{"formula": "wurtzite aluminum nitride", "sg": "P63mc", "case": "Pd_{Al} defect, spin magnetic moments of 3 and 2 μB in charge states 0 and -1, respectively", "xc": "DD-r²SCAN", "remark": "such values missed their lab check", "vertical transition energy for radiative electron capture, initial charge state 0 [eV]": 3.08, "vertical excitation energy from the defect level to the CBM, initial charge state -1 [eV]": 4.27, "vertical transition energy for radiative hole capture, initial charge state -1 [eV]": 2.38, "vertical absorption energy for exciting a valence band electron to the defect at charge 0 [eV]": 3.56}
{"formula": "monoclinic hafnia", "sg": "P21/c", "case": "Nb_{Hf}–In_{Hf} complex, spin magnetic moments of 0 and 1 μB in charge states 0 and -1, respectively", "xc": "HISS", "remark": "the host also self-traps holes; such values missed their lab check", "vertical transition energy for radiative hole capture, initial charge state -1 [eV]": 3.39, "vertical absorption energy for exciting a valence band electron to the defect at charge 0 [eV]": 5.41}
{"formula": "beta-gallium(III) oxide", "case": "V_{Ga}–N_{O} complex, with the Ga site 4-coordinated by O (⟨d⟩ = 1.84 Å) and the O site 3-coordinated by Ga (⟨d⟩ = 1.87 Å), net spin moment 1 μ_B at q = -1, 0 μ_B at q = -2, q = -1 metastable", "xc": "HISS", "remark": "one charge is never the lowest (negative U); such values missed their lab check", "vertical transition energy for radiative electron capture, initial charge state -1 [eV]": 0.52, "vertical excitation energy from the defect level to the CBM, initial charge state -2 [eV]": 4.18}
{"formula": "zinc-blende gallium(III) arsenide", "case": "V_{As}–Si_{As} complex, spin magnetic moments of 1 and 0 μB in charge states +1 and 0, respectively", "xc": "r2SCAN", "remark": "one charge is never the lowest (negative U); one charge would lose its carrier to a band; such energies were too low in their lab check", "vertical transition energy for radiative electron capture, initial charge state +1 [eV]": 0.46, "vertical absorption energy for exciting a valence band electron to the defect at charge +1 [eV]": 0.50}